a-InZnO (In:Zn = 1:2), O atom (neighbours Zn at 1.97 Å (which has 4 O), Zn at 2.01 Å (4 O), In at 2.15 Å (6 O), Zn at 2.20 Å (4 O); 3.18 Å from the defect) at an O vacancy (charge 0; the missing O was bonded to 2 In and 2 Zn; nearest metals In at 1.7 Å, Zn at 2.1 Å, Zn at 2.4 Å, In at 2.6 Å and Zn at 3.2 Å); r2SCAN meta-GGA (remark: such values missed their lab check; a learned potential made the glass; it may ionize in a larger cell); ¹⁷O QCC (C_Q): -1.68 MHz; quadrupolar asymmetry parameter ηQ: 0.62
TiAlN2 in I41/amd, interstitial Ar, Ar takes a site of N and pushes that atom out, under 1 bar of Ar, if no compound forms; r2SCAN meta-GGA (remark: not checked against measurements; the small cell strains the interstitial, raising its energy); log10 of the argon solubility (atoms per host atom) at 100 °C: -200.1; log10 of the argon solubility (atoms per host atom) at 400 °C: -114.1; log10 of the argon solubility (atoms per host atom) at 800 °C: -74.2
ordered Hf0.5Zr0.5O2 in Pc, no. 7, W_Hf–Sc_Hf complex, an ordered alloy, in its lowest form at each charge; r2SCAN meta-GGA (remark: not checked against measurements); minimum principal component of the elastic dipole tensor, charge state +1, Fermi level at the valence band maximum (positive for expansion): -9.1 eV; P2 (principal elastic dipole components ordered P1 ≤ P2 ≤ P3, positive = expansive), q = +1, EF = E_VBM: -5.9 eV; elastic dipole tensor, max. principal value (q = +1, EF at VBM, > 0 for expansion): -0.4 eV
bare Ge(100), with buckled dimers (p(2×2)), C atom (in C4H10AlO; bonded to H, O and 2 C) of the adsorbed product of the step AlMe2(OiPr) → AlMe(OiPr)* + Me*, coverage 0.78 per nm²; HSE06 ΔSCF on r2SCAN+rVV10 geometries (remark: not checked against measurements; the product may have lower forms; less sure, as electrons probably drifted into a level that the hole pulls down); C 1s core-level shift (CLS) referenced to the C atom with H, O and 2 C neighbors in gas-phase Al(CH3)2(OiPr): -0.16 eV
α-cristobalite SiO2(101) surface with 4.9 single silanol groups/nm², reaction O-SnCl3* + H2O → O-SnCl2(OH)* + HCl (co-reactant's ligand exchange; following O-H* + SnCl4 → O-SnCl3* + HCl; the grafted Sn is bonded to one O of the surface), 1.63 nm² cell; transition-state theory on RPBE//r2SCAN+rVV10 (remark: r2SCAN+rVV10 missed its lab check on barriers); common logarithm of the rate coefficient in s⁻¹ for reaction from the adsorbed state at T = 400 °C: 6.5
gas-phase abstraction SiH(N(CH3)2)3 + F → Si(N(CH3)2)3 + HF; PBE0-D3(BJ)//ωB97X-D3(BJ); heat of reaction ΔH at 298 K: -174.2 kJ mol⁻¹
zircon-type hafnium(IV) silicate, Ti_Hf–La_Hf complex, charge +1, spin 1, about C1 symmetry, nucleus: La with 8 O at 2.31 to 2.46 Å, part of the defect, 4.83 Å from the atom with the most spin; HSE06 hybrid DFT (remark: the isotropic part lacks core polarization); ¹³⁹La A-tensor principal component (smallest in magnitude): 4.32 MHz; intermediate-magnitude principal value of the ¹³⁹La hyperfine tensor: 14.0 MHz; largest-magnitude principal value of the HFC tensor A(¹³⁹La): 16.2 MHz
clean HfN(100) surface after uptake of 4.9 F atoms/nm², 0.81 nm² cell; r2SCAN+rVV10 (remark: from a provisional projection; r2SCAN+rVV10's magnetism here may be an artefact); back-bond strength as mean ICOHP before modification, Hf–N bonds that stay intact at surface Hf bonding to 1 added F: -4.08 eV; mean ICOHP of remaining hafnium–nitrogen back bonds after the modification at surface Hf attached to 1 added F: -3.60 eV